First-principles data

MgCo<sub>6</sub>Ge<sub>6</sub> (No. 191) by r2SCAN -> B<sub>0</sub> 176 GPa
V<sub>6</sub>MnGa (211) (No. 200) by r2SCAN -> work function φ 4.14 eV
ordered Ti<sub>5</sub>Ge<sub>1.5</sub>Si<sub>1.5</sub> (No. 189) by r2SCAN -> mean surface energy of the equilibrium morphology 2.134 J m⁻², percentage of total facet area from the dominant form in the equilibrium morphology 35 %, flatness of the crystal's equilibrium form 1.14, Wulff shape elongation 1, sphericity Ψ of the equilibrium particle shape 0.96, energy of formation of a 5 nm nanocrystal -0.512 eV/atom
Sc6S5 (C2/m) by r2SCAN+rVV10 -> computed E<sub>gap</sub> 0.00 eV
K<sub>3</sub>BiTe<sub>3</sub> (100) (No. 198) by r2SCAN -> γ<sub>surf</sub> 0.20 J m⁻²
Magnéli phase V<sub>4</sub>O<sub>7</sub> by HSE06 -> computed E<sub>gap</sub> 2.13 eV [observed: band gap 0.15 eV]
ordered Cd<sub>0.5</sub>Zn<sub>0.5</sub>Te<sub>0.75</sub>Se<sub>0.25</sub> (101) (No. 5) by r2SCAN+rVV10 -> E<sub>vac</sub> − E<sub>VBM</sub> 5.60 eV
CaI<sub>2</sub> (No. 164) by HSE06+D3 -> magnetic moment per atom 0.00 μB/atom
ordered Hg<sub>0.4</sub>Cd<sub>0.4</sub>Zn<sub>0.2</sub>Te (No. 8) by r2SCAN+rVV10 -> magnetic moment per atom 0.00 μB/atom
MgAl2GeN4 (Pc) by derived from a search for surface states (r2SCAN) -> surface-to-bulk band gap ratio (semilocal DFT) 71 %
BaY<sub>2</sub>S<sub>4</sub> (No. 62) by an optimally tuned hybrid with spin-orbit coupling -> computed E<sub>gap</sub> 3.29 eV
Fe<sub>19</sub>Si<sub>12</sub>O<sub>48</sub> (No. 2) by r2SCAN+U -> B<sub>0</sub> 134 GPa
VMn3P4 (Pm), no spin by r2SCAN -> formation energy from the elements -0.49 eV/atom
Ti<sub>7</sub>GeO<sub>16</sub> (No. 7) by r2SCAN -> formation energy from the elements -3.12 eV/atom
ordered Mg<sub>0.75</sub>Zn<sub>0.25</sub>Te (No. 121), elements: metals by r2SCAN+rVV10 -> minimum anti-site pair energy -0.01 eV
Fe4Co3 (R-3m), (11-20) surface by r2SCAN -> adsorption energy E<sub>ads</sub> of O at the r2SCAN level -0.96 eV, adsorption energy E<sub>ads</sub> of N at the r2SCAN level -0.67 eV, difference in adsorption energies (N minus O) at the r²SCAN level 0.295 eV